Simulation summary

We ran r²SCAN on the neutral Cl vacancy in a sheet of Ag$_2$HfCl$_6$ (simulation box of 36 atoms) and found that its total spin magnetic moment of the cell is 1 Bohr magnetons and its largest local magnetic moment (spin contribution) is 0.147 Bohr magnetons.

When a neutral As vacancy (site 5 of 7) in In3Al4As7 (Cm) (42-atom cell) is calculated with GGA-PBEsol (remark: doubtful: the moment doesn't fit the electron count, so bands are partly filled on this k-mesh), the total spin magnetic moment of the cell is 0.516 Bohr magnetons and the largest local magnetic moment (spin contribution) is 0.055 Bohr magnetons.

We ran DFT-LDA on Si on the Sb site (site 3 of 3) in ScGeSb$_3$Te$_7$ (P3m1) (site fraction 1/9) (remark: doubtful) and found that its total spin magnetic moment of the cell is 0.012 Bohr magnetons and its largest local magnetic moment (spin contribution) is 0.001 Bohr magnetons.

When Mo on the Mg site in post-perovskite MgGeO$_3$ (site fraction 1/6) is calculated with GGA-PBEsol (remark: doubtful: the moment doesn't fit the electron count, so bands are partly filled on this k-mesh), the total spin magnetic moment of the cell is 2.375 Bohr magnetons and the largest local magnetic moment (spin contribution) is 1.461 Bohr magnetons.

We ran r²SCAN on a neutral Cd-on-Zr antisite in CdZrF6 (Fm-3m) (32-atom cell) and found that its total spin magnetic moment of the cell is 2 Bohr magnetons and its largest local magnetic moment (spin contribution) is 0.320 Bohr magnetons.

We ran DFT-LDA on the neutral Ga vacancy (site 2 of 2) in MgGa$_2$SnN$_4$ (Pm) (simulation box of 32 atoms) and found that its total spin magnetic moment of the cell is 3 Bohr magnetons and its largest local magnetic moment (spin contribution) is 0.678 Bohr magnetons.

We ran HISS on the neutral O vacancy (next to 1 Cr and 3 Fe) in Fe$_2$CrO$_5$ (C2/c) (simulation box of 48 atoms) (remark: doubtful: the cells may be in different spin or electronic states, so their differences needn't come from the stated change) and found that its total spin magnetic moment of the cell is 0.000 Bohr magnetons and its largest local magnetic moment (spin contribution) is 2.565 Bohr magnetons.

When Si on the Al site (site 1 of 4) in Al$_7$P$_6$As (Imm2) (site fraction 1/14) is calculated with HSE (remark: doubtful), the total spin magnetic moment of the cell is 0.000 Bohr magnetons and the largest local magnetic moment (spin contribution) is 0.000 Bohr magnetons.

We ran r²SCAN on Mo on the Al site in WAlO$_4$ (C2/m) (site fraction 1/8) and found that its total spin magnetic moment of the cell is 3 Bohr magnetons and its largest local magnetic moment (spin contribution) is 1.676 Bohr magnetons.

When the neutral O vacancy (site 2 of 3) in Mn$_4$SnO$_8$ (C2/m) (simulation box of 26 atoms) is calculated with DFT-LDA (remark: not the ground state), the total spin magnetic moment of the cell is 33.99 Bohr magnetons and the largest local magnetic moment (spin contribution) is 4.791 Bohr magnetons.

When Rh on the Ag site in AgC$_4$N$_3$ (Ima2) (16.7% Rh substitution) is calculated with r²SCAN+rVV10, the total spin magnetic moment of the cell is 2 Bohr magnetons and the largest local magnetic moment (spin contribution) is 1.427 Bohr magnetons.

When Ti on the Sc site (site 1 of 2) in ScGaO$_3$ (R3) (site fraction 1/8) is calculated with BEEF-vdW, the total spin magnetic moment of the cell is 0.999 Bohr magnetons and the largest local magnetic moment (spin contribution) is 0.722 Bohr magnetons.

When Pb on the Li site in LiScTi$_2$O$_6$ (Pmc2$_1$) (site fraction 1/4) is calculated with GGA-PBEsol, the total spin magnetic moment of the cell is 1 Bohr magnetons and the largest local magnetic moment (spin contribution) is 0.109 Bohr magnetons.

When F on the O site (3-fold site) in K$_2$Li$_2$RhO$_4$ (C2/m) (site fraction 1/16) is calculated with r²SCAN+D3(BJ), the total spin magnetic moment of the cell is 3 Bohr magnetons and the largest local magnetic moment (spin contribution) is 0.560 Bohr magnetons.

When Mg on the Ag site in Ag$_2$MnF$_5$ (C2/c) (site fraction 1/8) is calculated with MS0, the total spin magnetic moment of the cell is 1 Bohr magnetons and the largest local magnetic moment (spin contribution) is 4.610 Bohr magnetons.

We ran r²SCAN on the neutral Ti vacancy in K$_2$TiWN$_4$ (I$\bar{4}$) (simulation box of 40 atoms) and found that its total spin magnetic moment of the cell is 4 Bohr magnetons and its largest local magnetic moment (spin contribution) is 0.527 Bohr magnetons.